Ti2VB4C (P3m1)
functional: r2SCAN
density ρ: 4.78 g cm⁻³
energy relative to the most stable decomposition products: 141 meV atom⁻¹
cohesive energy Ec: 6.65 eV atom⁻¹
density of states at the Fermi energy: 0.31 per eV per atom